r2SCAN predicts that the magnesium lutetium titanium oxide MgLu2TiO6 in R-3 has a lowest optical phonon frequency at Γ (imaginary shown as negative) of 104.2 cm-1.
r2SCAN gives Al4BNP4 in R3m an a-axis length of 3.582 angstrom, a lattice constant c of 44.73 angstrom, a calculated density of 2.572 g/cc and an average nearest-neighbor distance ⟨dNN⟩ of 2.113 angstrom.